Calculated properties

With DD-RSH-CAM, we obtain for an yttrium-on-hafnium substitution in monoclinic HfO2 [P2_1/c] (remark: this method missed its lab check) a transition level above valence band (+1/-1) of 1.55 eV and a transition level below conduction band (+1/-1) of 5.30 eV.
Calculations on an O vacancy (charge +2) in amorphous oxide with a metal composition of In:Ga:Zn = 1:4:1 with r2SCAN (remark: not checked against measurements; a learned potential made the glass; without the cell's charged background, about 0.2 eV higher per unit of positive charge; with the core hole its sign may differ; most sites include a lasting rearrangement of the glass) yield an initial-state O 1s binding-energy shift (averaged over the O within 4 Å of the defect, relative to the same atoms without it, mean over 34 sites) of 0.18 eV, an initial-state O 1s binding-energy shift (averaged over the O within 4 Å of the defect, relative to the same atoms without it, lowest of 34 sites) of -0.12 eV and an initial-state O 1s binding-energy shift (averaged over the O within 4 Å of the defect, relative to the same atoms without it, highest of 34 sites) of 0.41 eV.
With r2SCAN, we obtain for O-doped BP (F-43m, 6.25% of P sites substituted, 2.7×10²¹ cm⁻³) (periodic array of neutral dopants, at the undoped r2SCAN lattice, site symmetry 3m, no spin-orbit coupling) (remark: not checked against measurements; one dopant per cell can't show mixed charge states) a number of free carriers per dopant in the host's bands of 0.00.
With LAK on r²SCAN geometries, we obtain for an In atom (bonded to 6 O; to 5 O without the defect; 2.01 Å from the defect) at an O vacancy with two H 3.5 and 4.1 Å away (charge 0; as two H on metals; the missing O was bonded to 1 In and 2 Ga; the metals nearest to the vacant site are Ga at 2.0 Å, In at 2.0 Å, Ga at 2.3 Å, In at 3.0 Å and In at 3.5 Å) in amorphous indium gallium oxide with an atomic In:Ga ratio of 1:2 (remark: such values missed their lab check, which had only other elements; a learned potential made the glass) a quadrupole coupling C_Q of ¹¹⁵In of -257 MHz.
With HSE06 on r²SCAN geometries, we obtain for an O atom (of a hydroxyl; neighbours In at 2.18 Å (which has 6 O), In at 2.19 Å (5 O), In at 2.32 Å (6 O); H at 0.983 Å; 0.98 Å from the defect) at interstitial H (charge +1; as a hydroxyl; nearest metals Zn at 2.3 Å, In at 2.4 Å, In at 2.4 Å, In at 2.6 Å and In at 3.7 Å) in amorphous In-Zn oxide (In:Zn = 5:1) (remark: such values missed their lab check; a learned potential made the glass) a quadrupole coupling C_Q of ¹⁷O of -4.39 MHz and a field-gradient asymmetry η of 0.58.
Calculations on the reaction AlH2F* → AlH2* + F* on Al/Ru-terminated RuAl(110) with rev-vdW-DF2 (remark: this method missed its lab check; the top lies below the separated reactants or products) yield an activation barrier from the adsorbed reactant of 1.48 eV and an energy of the transition state relative to the gas-phase reactant of -2.30 eV.
Calculations on a (110) slab of BN [F-43m] (19.1 Å slab, cut between atomic planes 1.28 Å apart, with B and N outermost on both sides, reconstructed in a cell of 2.55 × 7.22 Å, for the N atom 0.98 Å below the outermost atom) with r2SCAN yield a Bader charge of -2.27 e and a shortest N-B distance of 1.459 Å.
With rev-vdW-DF2 with HSE06 band edges, we obtain for an yttrium-on-aluminum substitution in MgAl2O4 spinel (with the pure elements as reservoirs) (remark: not converged with the cell's size; not checked against measurements) a formation energy with Fermi level in mid gap of 0.94 eV and a most stable charge with Fermi level in mid gap of 0.00 e.
Calculations on a Ga dangling bond (backed by two Sb and one O) near the interface of Al2O3 on Ga-terminated GaSb(001) (0.2 Å into the GaSb from interface 1, the upper cation-terminated (001) face of GaSb against Al2O3, total charge 0, reaction: Ga• + H2O → Ga-OH + H) with r²SCAN+rVV10 (remark: one path at one site in one model; the released atom ends up bonded, not free; the products have a lower arrangement; not checked against measurements) yield an energy of the final state relative to the neutral dangling bond alone and H2O in the gas of -0.56 eV.
With HSE06, we obtain for N on C's site next to interstitial N in 4H-SiC [P63mc] (on the quasi-cubic site of C, net spin 0 μB at charge +2 and 1 μB at charge +1) (remark: the pair isn't bound at some charges; such values missed their lab check) an emission width at 0 K (electron capture at charge +2) of 0.47 eV.
Calculations on the second intermediate in the aqueous cleavage of the Ti-O bond of Ti(OSiH3)2(OH)-OSiH3 (a cluster model of a silicate of Ti) by H2O2 (keeping its O-O bond) (3 further explicit waters, etchant at 1 mol/L, a path on which the metal first binds the new group; at this point: with the bond whole and a new group other than water on the metal) with B3LYP-D4/C-PCM yield a Ti-O distance (bond to the leaving group) of 1.882 Å.
Calculations on a metal-ferroelectric-metal stack of (111)-oriented Pca2_1 Hf0.5Zr0.5O2 and Rh(111) electrodes at zero bias (6 cation planes thick, ordered alloy, fcc Rh strained to fit the film, abrupt single-domain model, polarization counted from cubic fluorite, with 1/2 F added for each outermost cation at its top interface, polarized away from the top interface, planes counted from the interface that the polarization points away from) with r²SCAN+rVV10 (remark: not checked against measurements) yield an out-of-plane polar cation-anion offset in cation plane 1 of 0.40 Å, an out-of-plane polar cation-anion offset in cation plane 2 of 0.16 Å, an out-of-plane polar cation-anion offset in cation plane 3 of 0.17 Å, an out-of-plane polar cation-anion offset in cation plane 4 of 0.17 Å, an out-of-plane polar cation-anion offset in cation plane 5 of 0.17 Å and an out-of-plane polar cation-anion offset in cation plane 6 of 0.23 Å.
Calculations on the band of the bend of OH bonded to Si (the highest in wavenumber of 3 such; one mode per cell) at the reacting site before the step O-H* + Hf(NEtMe)4 → O-Hf(NEtMe)3* + HNEtMe on SiO2 (amorphous, surface OH: 4.1 nm⁻²) (1.5 nm² cell) with rev-vdW-DF2 (remark: such values missed their lab check in r2SCAN+rVV10; one small patch, and a learned potential made the glass) yield a harmonic wavenumber of 1143 cm-1.
With rev-vdW-DF2 on r²SCAN+rVV10 geometries, we obtain for one Ga atom on free-standing monolayer 1H-MoTe2 with two Te vacancies, one in each face and as close as they can be (remark: not checked against measurements; a trap on the path costs more to leave; leaving the opening costs more) a barrier to pass through the sheet from where it lands of 0.53 eV.
With r²SCAN+rVV10, we obtain for the band of the bend of OH bonded to Si (mixed with the Si-O stretch of OH bonded to Si; motion of the slab's own bonds; one mode per cell) at the reacting site before the step O-H* + Hf(NMe2)4 → O-Hf(NMe2)3* + HNMe2 on Si0.5Ge0.5(100) dimer row with OH on Si and H on Ge in every dimer, alternating side to side (1.2 nm² cell) (remark: not checked against measurements; one random arrangement of the alloy) an infrared intensity (per cell, field normal to the surface) of 4.9 km/mol.
With r2SCAN, we obtain for an In atom (neighbours O at 2.13, 2.14, 2.17, 2.25 and 2.30 Å; H at 1.94 Å; nearest metal In at 3.16 Å; 1.94 Å from the defect) at an O vacancy holding one H (charge 0; as H on metal; the missing O was bonded to 3 In; nearest metals In at 2.0 Å, In at 2.1 Å, Ga at 2.4 Å, In at 2.6 Å and Ga at 3.1 Å) in amorphous oxide with a metal composition of In:Ga:Zn = 2:3:1 (remark: not checked against measurements; a learned potential made the glass; it may ionize in a larger cell; this method's Ga and In couplings were 30 to 70% too small in two measured radicals; the isotropic part lacks core polarization; this form is never the stable one in HSE06) an isotropic ¹¹⁵In hyperfine coupling of 286 MHz, a principal ¹¹⁵In hyperfine value (smallest in size) of 275 MHz, a principal ¹¹⁵In hyperfine value (middle in size) of 275 MHz and a principal ¹¹⁵In hyperfine value (largest in size) of 308 MHz.